- Cd2STe in R3m: TPSS theoretical band gap 0.24 eV